Computed values

Formula & Symmetry & System & Method & Remark & Result \\
\hline
zinc-blende GaAs & F-43m & Sn on Ga's site next to a vacancy of As, net spin 0 μB at charge 0 and 1 μB at charge -1 & HISS & the same atoms are lower as another defect; other motions may carry the capture; such barriers missed their lab check, and real ones can be far lower & ΔE$_{b}$ for h⁺ capture (Marcus), initial charge state -1 0.48 eV \\
diamond cubic Si & Fd-3m & Sb on Si's site next to interstitial C, in its lowest form at each charge & HSE06 & - & relaxation volume for q = -1, E$_{F}$ at the VBM 16.3 Å^3; relaxation volume ΔV$_{rel}$ of the -1 charge state, Fermi energy at the conduction band edge 19.1 Å^3; biaxial strain coefficient of the defect formation energy ((001) plane, tensile positive), lowest value over all orientations, charge state -1, Fermi energy at the valence-band edge -221 meV/%; maximum dE_f/dε over defect orientations for biaxial tensile strain in the (001) plane, q = -1, E$_{F}$ at the VBM 67 meV/%; rate of change of the formation energy with uniaxial-stress tensile strain along [110], q = -1, Fermi energy at the valence band edge, lowest value over orientations -109 meV/%; max. dE_f/dε over orientations (uniaxial stress ∥ [110], tensile ε > 0, q = -1, E$_{F}$ = E$_{VBM}$) 64 meV/% \\
single Hf atom adsorbed at an A-type, square-microfaceted step of Co(0001) & - & - & transition-state theory on r2SCAN+rVV10 with RPBE's prefactor & this method missed its lab check on barriers; the prefactor is assumed, and may be tenfold off & frequency per pathway of exchange descent at the step edge at 25 °C 2.4e+08 s⁻¹; frequency per pathway of exchange descent at the step edge at 100 °C 1.4e+09 s⁻¹; frequency per pathway of exchange descent at the step edge at 250 °C 1e+10 s⁻¹; frequency per pathway of exchange descent at the step edge at 400 °C 3.1e+10 s⁻¹ \\
gaseous SnCl & - & name: tin monochloride & binary-encounter-Bethe (BEB) theory on G0W0 levels//ωB97X-D3(BJ) & not checked against measurements & Maxwell-averaged electron ionisation rate coefficient ⟨σv⟩ at T$_{e}$ = 2 eV 8.9e-16 m³/s; Maxwell-averaged electron ionisation rate coefficient ⟨σv⟩ at T$_{e}$ = 3 eV 4.6e-15 m³/s; Maxwell-averaged electron ionisation rate coefficient ⟨σv⟩ at T$_{e}$ = 5 eV 2.1e-14 m³/s; Maxwell-averaged electron ionisation rate coefficient ⟨σv⟩ at T$_{e}$ = 10 eV 8.2e-14 m³/s \\
amorphous In-Zn oxide (In:Zn = 1:2) & - & In atom (with a share of the trapped electrons; neighbours O at 2.16, 2.21, 2.23 and 2.26 Å; nearest metal Zn at 2.63 Å; 2.59 Å from the defect) at interstitial H (charge -1; as a hydroxyl; nearest metals Zn at 2.4 Å, Zn at 2.4 Å, Zn at 2.4 Å, Zn at 2.4 Å and In at 2.5 Å) & r2SCAN & a learned potential made the glass; it may ionize in a larger cell; metals trap two of the electrons, and in HSE06 such forms are almost never as stable as charge +1 & excess s-electron population in the atomic sphere over that of the same atom in the absence of the defect 0.17 \\
adsorbate-free Ru (0001) facet & - & N atom (bonded to O and Co, and to 2 Ru of the surface) of intact adsorbed Co(CO)3(NO), coverage 0.99 per nm² & PBEsol ΔSCF on r2SCAN+rVV10 geometries & not checked against measurements; partly dissociated, with a bond stretched by over 18% & N 1s BE shift (adsorbate-free surface WF added, ref. N bound to O and Co in Co(CO)$_{3}$(NO) gas) -4.21 eV \\
ZrHCl$_{3}$* + H* → ZrCl$_{3}$* + H$_{2}$* on Al-terminated D0₂₃-ZrAl$_{3}$(110) & - & - & harmonic transition-state theory on optB88-vdW//rev-vdW-DF2 & the same calculation in rev-vdW-DF2 missed its lab check on barriers; a stray imaginary mode, so a lower structure may lie near; no saddle was found on the path & log10 of the forward reaction rate per site in s⁻¹ at unit coverages and 200 °C 5.7; log10 of the forward reaction rate per site in s⁻¹ at unit coverages and 300 °C 7.8; log10 of the forward reaction rate per site in s⁻¹ at unit coverages and 400 °C 9.4 \\
alpha-quartz SiO$_{2}$ & - & arsenic–hafnium defect pair (As$_\text{Si}$–Hf$_\text{Si}$), charge 0, spin 1/2, about C1 symmetry, nucleus: O with 1 Si at 1.63 Å and 1 As at 1.75 Å, 1.75 Å from the atom with the most spin & PBEsol on HSE06 geometries & this charge is never the stable one & isotropic part of the ¹⁷O hyperfine tensor -40.8 MHz; electron–nuclear dipolar coupling constant T for ¹⁷O (A∥ = A$_{iso}$ + 2T) -10.0 MHz; ¹⁷O quadrupolar coupling constant C$_{Q}$ -6.97 MHz; Voronoi atomic spin population ρ 0.059 electrons \\
amorphous Ga$_{2}$O$_{3}$ (a-Ga$_{2}$O$_{3}$) & - & Ga atom (neighbours O at 1.82, 1.97, 2.06 and 2.09 Å; H at 1.57 Å; nearest metal Ga at 3.12 Å; 1.57 Å from the defect) at an O vacancy holding one H (charge -1; as H on metal; the missing O was bonded to 3 Ga; nearest metals Ga at 1.4 Å, Ga at 1.7 Å, Ga at 2.1 Å, Ga at 3.1 Å and Ga at 3.5 Å) & r2SCAN & such values missed their lab check; a learned potential made the glass; metals trap two of the electrons & nuclear quadrupole coupling constant C_Q of ⁷¹Ga -47.2 MHz; asymmetry parameter of the nuclear quadrupole interaction 0.21 \\
amorphous InGaZnO4 of low density (4.75 g/cm³) & - & O atom (bonded to 2 Ga and 1 Zn; to 1 Ga and 2 Zn without the defect; 2.46 Å from the defect) at an O vacancy holding one H (charge +1; as H on metal; the missing O was bonded to 2 In and 1 Ga; nearest metals Ga at 1.7 Å, In at 2.2 Å, In at 2.3 Å, Ga at 3.0 Å and Zn at 3.1 Å) & r2SCAN & not checked against measurements; a learned potential made the glass; without the cell's charged background, about 0.2 eV higher per unit of positive charge; with the core hole its sign may differ & initial-state O 1s binding energy relative to the average for oxygen in the defect-free film -0.57 eV; O 1s binding energy shift in the initial-state approximation, relative to the same atom without the defect 0.27 eV \\
S on Si's site with added H near the interface of SiO2 on Si0.75Ge0.25(001) strained to Si & - & 3.9 Å into the Si0.75Ge0.25 from interface 1 & r2SCAN & one site in one model; not checked against measurements & hydrogen binding energy relative to the interstitial 8.3 Å inside Si$_{0.75}$Ge$_{0.25}$, with the Fermi level at the valence band maximum of Si$_{0.75}$Ge$_{0.25}$ (positive if bound) 1.68 eV; binding energy (positive if bound) relative to interstitial H 8.3 Å into the Si$_{0.75}$Ge$_{0.25}$, Fermi level at mid-gap of Si$_{0.75}$Ge$_{0.25}$ 1.89 eV; ΔE$_{b}$ (positive if bound) with respect to H_i 8.3 Å deep in the Si$_{0.75}$Ge$_{0.25}$, E$_{F}$ = E$_{CBM}$(Si$_{0.75}$Ge$_{0.25}$) 1.48 eV \\
the gas-phase dissociative ionization e⁻ + YH(tBu)2 → Y(tBu)2 + H⁺ + 2 e⁻ & - & - & r2SCAN-D4//ωB97X-D3(BJ) & not checked against measurements & minimum energy thermochemically required for the reaction at 0 K 16.54 eV \\
Si–O bond cleavage in SiF$_{3}$-OSi(OH)$_{3}$ (a cluster model of SiO$_{2}$) by H$_{3}$PO$_{4}$ in aqueous solution & - & 2 further explicit waters, etchant at 1 mol/L, associative path & r2SCAN-D4/SMD//B3LYP-D4 & this method missed its lab check & Gibbs free energy of the reactant complex relative to the separated reactants at 25 °C 4.3 kJ/mol; G(TS1) − G(separated reactants) for Si–O formation at 25 °C 10.4 kJ/mol; Gibbs energy change from the separated reactants to the first intermediate (adduct) at 25 °C -5.9 kJ/mol; Gibbs free energy change ΔG on going from the separated reactants to the second TS (Si–O bond formation) at 25 °C 21.1 kJ/mol; free energy of intermediate 2 (an adduct) with respect to the isolated reactants at 25 °C 13.2 kJ/mol; ΔG(separated reactants → TS3) at 25 °C with 2 H transfers in TS3 37.4 kJ/mol \\
Cd(C$_{4}$H$_{4}$O$_{6}$)(OH)(H$_{2}$O)$_{2}$⁻ (aq) & - & distorted octahedral, singlet, ligand bound by 2 alcohol OH and 1 carboxyl O, protonated at coordinated alcohol O ×2; ligand, in any protonation state: L-tartrate & ωB97M-V/SMD//B3LYP-D4 with no outer waters & - & q$_{IAO}$(Cd) 1.56 e; IAO charge on the L-tartrate ligand -1.77 e; average IAO charge per water ligand 0.02 e; OH ligand charge (IAO) -0.83 e; most positive H atomic charge (IAO) 0.429 e \\
N vacancy decorated with 2 F atoms in the interfacial region of Si$_{3}$N$_{4}$ on the polar faces of Al$_{0.25}$Ga$_{0.75}$N & - & 1.2 Å into the amorphous Si3N4 from interface 1, the metal face, (0001), of Al0.25Ga0.75N against Si3N4 & HSE06 & one site in one model; not checked against measurements & −ΔE for the capture of 2 free F atoms, with q = +1 before and after capture 9.95 eV; binding energy relative to 2 atomic F (positive if bound), E$_{F}$ = 0 at the Al$_{0.25}$Ga$_{0.75}$N VBM 7.88 eV; binding energy relative to 2 free F atoms (positive if bound), Fermi level at mid-gap of Al$_{0.25}$Ga$_{0.75}$N 9.95 eV; E$_{b}$ relative to 2 isolated F atoms (E$_{b}$ > 0 if bound), E$_{F}$ at the conduction band minimum of Al$_{0.25}$Ga$_{0.75}$N 8.59 eV \\
Nb$_{4}$N$_{3}$ & I4/mmm & manganese substituting for niobium, the lowest of the inequivalent sites & r2SCAN & - & Mn Bader charge 1.07 e; magnetic moment on the Mn atom 3.88 μB; relaxation volume ΔV$_{rel}$ -1.1 Å^3; minimum Mn-N distance 2.19 Å \\
SiO$_{2}$ layer on Si$_{0.5}$Ge$_{0.5}$(001) strained to match silicon in-plane & - & Si dangling bond (backed by two Si and one Ge, a model of the Pb1 centre) near the interface, 1.0 Å into the Si0.5Ge0.5 from interface 1, total charge 0, reaction: Si• + H2O → Si-OH + H & LC-ωPBE + transition-state theory with a kT/h prefactor & one path at one site in one model; the bonds that change differ from those named; the released atom ends up bonded, not free; an end point may not be fully relaxed; not checked against measurements & order of magnitude, log10(k/s⁻¹), of the forward rate with zero-point vibrational energy correction at 125 °C -7.2; order of magnitude, log10(k/s⁻¹), of the forward rate with zero-point vibrational energy correction at 400 °C 1.2 \\
1,3-c-C6H8 adsorbate on Ir(100) & - & chd: 1,3-cyclohexadiene & rev-vdW-DF2 & - & change in zero-point energy upon adsorption 0 eV; q$_{Bader}$(ads) -0.13 e; work-function difference between the surface with and without the adsorbate, one adsorbate per 1.19 nm² -0.86 eV; maximum harmonic vibrational wavenumber of the adsorbate 2965 1/cm \\
uncharged 180° DW, SnS-type monolayer SiSe & - & started between two rows, two walls per 10 cells & PBEsol & not checked against measurements; the gap closes, so it's sensitive to the k-mesh; the wall may be at a saddle, and functionals differ widely & domain wall formation energy (< 0 when stripe domains are lower in energy) 59.63 meV/Å \\
diffusion of the pair of substitutional Si and a vacancy on Cu sites along the (112)[1-10] symmetric tilt grain boundary in θ-CuAl2 & - & - & RPBE & not checked against measurements; a path might leave an antisite behind; a lower path may exist & migration energy barrier in the [1-10] direction 1.77 eV; migration energy barrier in the [11-1] direction 1.61 eV; lowest-direction migration energy relative to bulk 0.72 eV; migration barrier in the easiest direction minus the bulk's, plus the segregation energy 0.38 eV \\
hydroxylated wurtzite ZnO(10-10), with 3.0 terminal OH, 3.0 bridging OH and 3.0 H2O per nm² & - & C atom (in C5H7O2; bonded to O and 2 C; one of 2 alike) of reacted acetylacetone (enol) (split into C5H7O2 (on Zn) and H (on O)), coverage 0.75 per nm² & r2SCAN on r2SCAN+rVV10 geometries & other products may be lower; less sure, as electrons probably drifted into a level that the hole pulls down & Bader atomic charge q(C) in the core-hole final state, hole charge counted -0.36 e; Bader electrons gained by the adsorbate upon core-hole creation (overestimates the charge transfer) 0.19 \\
ZnEt2 adsorbed on GaN(0001), with three F for every four top Ga atoms & - & coverage 0.95 per nm², intact & r2SCAN+rVV10 & the slab has an unscreened polarization field; at best metastable, as a reacted form is lower in r2SCAN+rVV10; a bond of the surface opens & min. d(Zn–Ga), adsorbate Zn to surface Ga 2.54 Å; min. d(C–Ga), adsorbate C to surface Ga 2.18 Å; largest change in zinc-carbon bond length on adsorption 0.125 Å; largest Δd(C-C) on adsorption 0.033 Å; largest change in carbon-hydrogen bond length on adsorption 0.023 Å \\
initially clean Mo(110) with 28.6 H atoms added per nm² & - & recoil ejection of H from the surface, kick along the outward normal to the H atom, which has 1 H-Mo bond to the surface and is outermost, 0.84 nm² cell at 0 K & PBEsol on r2SCAN geometries & the same calculation in r2SCAN missed its lab check on differences between elements' cohesive energies & vertical dissociation energy for removing a neutral hydrogen atom at fixed geometry 2.90 eV \\
a-HfO$_{2}$ on a-InGaZnO$_{4}$ & - & Ga atom (bonded to 3 O at 1.85 to 1.92 Å and 1 In at 2.77 Å; 1.5 Å from the defect's centre; 6.8 Å into the amorphous InGaZnO4 from the interface) at an O vacancy (charge 0; 6.3 Å into the amorphous InGaZnO4 from the interface) in a stack & HSE06 ΔSCF & atoms' shifts narrowly missed their lab check; one small model of the interface; includes a wider rearrangement of the stack & gallium 2p binding energy minus its average over the interior of the amorphous InGaZnO$_{4}$ lacking the defect -0.49 eV \\